* Ga6NP5 (P3m1), -1% biaxial strain in the (0001) plane: hybrid DFT (HSE06) calculated band-gap energy 0.4 eV
* ordered In0.25Al0.75As0.25Sb0.75 (Amm2): DFT (LDA) ΔH_f -0.2 eV/atom
* ZnAs2Te (R3m): PET-OMAD-S+D3(BJ) (machine-learned potential) (remark: without LO-TO splitting) highest-frequency Γ mode without LO–TO splitting 268 cm-1
* SrO2 (Pnma): DFT-PBEsol threshold energy for strong absorption (10 per micrometer) 5.478 eV, reflectivity at 589 nm 7.995 %, refractive index n (λ = 589 nm) 1.788, absorption index k at 589 nm 0.000, refractive index n (λ = 193 nm) 2.099, absorption index k at 193 nm 0.227
* Ag2CdSnS2Se2 (Aem2): WC (remark: doubtful: it includes the strain energy of another functional's geometry) total-energy difference E − E(ordered Fmm2) 70.50 meV atom⁻¹
* Mo2Ni (I4/mcm), -0.8% biaxial strain in the (001) plane: PET-OMAD-S (machine-learned potential) V/N 14 Å³/atom
* Ti5Al2C3 MAX phase, -1% uniaxial strain along [11-20]: PET-OMAD-S (machine-learned potential) V/N 13 Å³/atom
* MgMnRh2 (R-3m): MS-B86bl mean density of states in a window of roughly ±0.4 eV centred on E_F 0.574 states/eV per atom, highest spin moment of any atom 3.676 μB